Computed values

When KGa₃Cl₈ in P2/c, monoclinic is calculated with HSE06, the calculated smallest direct gap is 5.02 eV and the calculated band-gap energy (incl. SOC) is 4.95 eV.